Calculated properties

| Compound | Case | Functional | Remark | ΔG‡ component at 25 °C from the electronic energy in vacuum [kJ mol⁻¹] | Solvation contribution to the Gibbs free energy of activation (implicit solvent, 25 °C) [kJ mol⁻¹] | Contribution of the zero-point energy change to the free energy of activation at 25 °C [kJ mol⁻¹] | Thermal enthalpy contribution to ΔG‡ at 25 °C [kJ mol⁻¹] | -TΔS term in the Gibbs free energy barrier at 25 °C [kJ mol⁻¹] |
|---|---|---|---|---|---|---|---|---|
| the aqueous cleavage of the Sn-N bond of SnF3-NHSn(OH)3 (a cluster model of the oxidised surface of a nitride of Sn) by HF | 3 further explicit waters, etchant at 1 mol/L, a path on which the metal first binds the new group | ωB97M-V/SMD//B3LYP-D4 | this method missed its lab check; rough, as its top isn't a saddle; the metal has fewer neighbors than in many solids, so may react far more easily than its film; the metal may hold too few waters; ωB97M-V's barriers on metals are below measured ones; forms with a further bridge, which can be much lower, were left out | 36.3 | 68.9 | -5.5 | 2.3 | -5.9 |
| hydrolysis of the Si–O bond of Si(OH)2F-OH in aqueous solution | 3 further explicit waters, in pure water, associative path | ωB97M-V/SMD//B3LYP-D4 | this method missed its lab check | -5.9 | 4.9 | 9.7 | -7.8 | 58.6 |